Computed values

When Sn on Ga's site with added F (charge 0; 2.8 Å into the amorphous InGaZnO4 from the interface; nearest its centre are O at 1.5 Å, Ga at 1.7 Å and O at 1.8 Å) in a stack of amorphous Al2O3 on amorphous InGaZnO4 is calculated with PBEsol on HSE06 geometries (remark: atoms' shifts narrowly missed their lab check; one small model of the interface; includes a wider rearrangement of the stack), the initial-state shift in the 1s binding energy of one oxygen atom caused by the defect centered 3.0 Å away is 0.12 eV, the defect-induced ΔEB(O 1s) (initial state, one atom 3.3 Å from the defect center, lower of 2 distinct values there) is 0.01 eV, the initial-state ΔBE(O 1s) due to the defect (single atom, higher ΔBE of 2 site types 3.3 Å from defect center) is 0.38 eV, the initial-state shift in the 1s binding energy of one oxygen atom caused by the defect centered 3.5 Å away is -0.45 eV, the initial-state shift in the 2p binding energy of one gallium atom caused by the defect centered 3.9 Å away is -0.15 eV and the initial-state shift in the 1s binding energy of one oxygen atom caused by the defect centered 3.9 Å away is 0.05 eV.